First-principles data

formula; space group; case; method; result
IrSbSe; P2_13, No. 198; on the lattice of IrSbS; DFT (r2SCAN); "avg. NN distance rNN 2.513 angstrom; average Se-site bond length (4 nearest neighbors) 2.514 angstrom"
Cs2PbCl2Br2; I4/mmm, No. 139; -; DFT (r2SCAN); formation energy from the elements -1.8 eV atom⁻¹